Simulation summary

Calculations on tetragonal Ta2Pt [No. 140] with rVV10 yield a N(E) within ~0.2 eV of E_F of 0.765 states/eV per atom.
Calculations on CsCl-type PdAl (ε = +1% along [111], all other strain components zero) with HSE yield a N(E) within ~0.2 eV of E_F of 0.260 states/eV per atom, an average v_F of 12.71 10⁵ m/s, a strain energy of 1.202 meV per atom and a uniaxial tensile stress (negative in compression) of 2.462 GPa.
Calculations on rhombohedral Sc4CdCu2Zn [No. 166] (+1.5% biaxial strain in (0001), no Poisson relaxation) with DFT-LDA yield a N(E) within ~0.2 eV of E_F of 0.965 states/eV per atom.
Calculations on Ta2AlC MAX phase [P63/mmc] (at 5 GPa) with GGA-PBEsol yield a N(E) within ~0.2 eV of E_F of 0.330 states/eV per atom.
With GGA-PBEsol, we obtain for RuCu3Al3 [R3m] a N(E) within ~0.2 eV of E_F of 0.555 states/eV per atom.
With GGA-PBEsol, we obtain for monoclinic TaNbN [No. 8] a N(E) within ~0.2 eV of E_F of 0.366 states/eV per atom.
Calculations on cubic bismuth monotelluride (BiTe) [No. 216] with rSCAN (remark: doubtful) yield a N(E) within ~0.2 eV of E_F of 0.835 states/eV per atom and an average v_F of 6.246 10⁵ m/s.
With DFT-LDA, we obtain for orthorhombic V2Cr2Al5 [No. 71] (+2% biaxial strain in (001), no Poisson relaxation) (remark: doubtful) a N(E) within ~0.2 eV of E_F of 0.787 states/eV per atom, a spin polarisation of the electronic states near the Fermi level of -4.66 % and a maximum local spin moment of 1.669 Bohr magnetons.
With PBEsol+SOC, we obtain for orthorhombic NiCu5 [No. 65] (at p = 5 GPa) a N(E) within ~0.2 eV of E_F of 0.374 states/eV per atom.
Calculations on monoclinic W2Ru3Ni [No. 8] with r2SCAN+SOC yield a N(E) within ~0.2 eV of E_F of 1.018 states/eV per atom.
Calculations on tetragonal Ni5In2Pb [No. 139] with GGA-PBEsol yield a N(E) within ~0.2 eV of E_F of 0.626 states/eV per atom, a Voigt–Reuss–Hill shear modulus of 34.96 GPa, a polycrystalline Young's modulus (Hill) of 97.14 GPa, a C11 of 154.0 GPa, a C12 of 143.8 GPa and a C13 of 137.7 GPa.
With HSE, we obtain for YPd2Mg3 [P6/mmm] a N(E) within ~0.2 eV of E_F of 0.518 states/eV per atom.